{"compound": "OsTlOCl4", "space_group": "C2/m, no. 12", "system": "2D slab, 1 layer", "method": "DFT-LDA", "formation energy [eV/atom]": -1.0}
{"compound": "SrCa2Mg9", "space_group": "R-3m, no. 166", "system": "Eu_Ca defect, 1 in 8", "method": "DFT (PBEsol)", "substitution energy [eV]": 0.0}